crystal; case; theory; remark; mean bond distance of the stretching bonds [Å]
SiO₂(101) (α-cristobalite, 4.9 single silanols/nm²); band of the O-H stretch of weakly hydrogen-bonded OH bonded to Si (one mode per cell) at the reacting site after the step O-HfCl3* + H2Se → O-HfCl2(SeH)* + HCl (earlier: HfCl4 binds at O-H and loses Cl as HCl), cell area 1.6 nm²; rev-vdW-DF2; the product may have lower forms; 0.992